DFT results

Compound; Space group; Functional; Result
Ba4Pd2Bi5; P2/m; r²SCAN+rVV10; volume 34.4 Å³/atom
Ga5Pd3Sr2; Ibam, no. 72; r2SCAN; "unscreened plasma energy of free electrons 3.40 eV; least unscreened plasma energy over polarisations 2.82 eV; lowest plasmon 12.56 eV; plasmonic quality −ε1/ε2 at 633 nm 0.94; sunlight absorbed by an opaque piece 33 %; daylight through a 10 nm film 36 %"